1. tetragonal intermetallic Al2AgCu5 [P4/mmm]: PBEsol bulk modulus 145 GPa
2. monoclinic Ge6S5Se [C2/m]: r²SCAN density ρ 4.620 g/cm3, mean distance to the closest neighbouring atom 2.622 Å, cell parameter a 6.645 Å, lattice parameter b 11.61 Å, unit cell dimension c 6.675 Å, lattice angle β of the conventional cell 109.5 degrees
3. monoclinic Ba2O5Sb2 [P21/c]: r²SCAN conduction-band effective mass 0.58 m_0
4. tetragonal magnesium aluminum selenide (MgAl2Se4) [I-42m], (001) in-plane biaxial strain of -1.5%: PBEsol (remark: without LO-TO splitting) maximum zone-center phonon frequency (no LO-TO splitting) 422 cm⁻¹